First-principles data

At the SevenNet-0 (machine-learned potential) level, CaCd3Zn (space group I4mm) shows a lowest Γ-point phonon frequency excluding acoustic modes (imaginary reported as negative) of 49.52 cm^-1.
According to rev-vdW-DF2, AuZn (space group P-6m2) (at the lattice parameters of AuAl) (remark: without LO-TO splitting) has a highest-frequency Γ mode without LO–TO splitting of 152 cm^-1.
According to DFT (r2SCAN), Cs2K2OI2 (space group I4/mmm) has an average electronic part of the relative permittivity of 2.868 and a directionally averaged long-wavelength refractive index of 1.694.
According to PET-OMat-S (machine-learned potential), Be2SnSiAs4 (space group I-4) (under biaxial strain of +1.6% in the (110) plane, other dimensions fixed) has a total energy per atom referenced to zero strain of 5.475 meV atom⁻¹ and an average in-plane stress (tensile positive) of 2.489 GPa.
At the PET-MAD-S 1.6 (machine-learned potential) level, Fr2KInH2F4 (space group I4/mmm) shows a formation enthalpy of -2.12 eV per atom.
According to hybrid DFT (HSE06), MgCuO2 (space group Cmme) (under uniaxial strain of +3% in the [010] direction) has a theoretical energy band gap of 0.00 eV.
According to DFT-PBEsol, L12 NbIr3 (under biaxial strain of +2.25% in the (001) plane, other dimensions fixed) (remark: without LO-TO splitting) has a highest-frequency Γ mode without LO–TO splitting of 153 cm^-1.
At the DFT (r2SCAN) level, Pd5Ni (space group P4/mmm) shows a net spin moment of 0.46 Bohr magnetons per atom.
At the vdW-DF-cx level, HfGaAl (space group P4/nmm) shows a N(E) within ~0.2 eV of E_F of 0.383 states/eV per atom.
According to PBEsol on HSE06 bands with spin–orbit coupling, ScGa2AlN4 (space group Amm2) (+0.75% uniaxial strain along [100]) has a direction-averaged μ_e at room temperature of 1082 cm²/(V s), a μ_e along the stress axis at room temperature of 1166 cm²/(V s), an average electron mobility perpendicular to the stress at room temperature of 1040 cm²/(V s), a μ_p at room temperature (isotropic average) of 34.48 cm²/(V s), a hole mobility parallel to the applied stress at room temperature of 11.83 cm²/(V s) and a mean hole mobility transverse to the applied stress at room temperature of 45.81 cm²/(V s).
According to mBEEF, Ca2Sn4SeS5 (space group Cmmm) has a formation enthalpy of -0.98 eV per atom.
According to hybrid DFT (HSE06), Ba3PtAu2P3 (space group R32) has a theoretical energy band gap of 0.00 eV.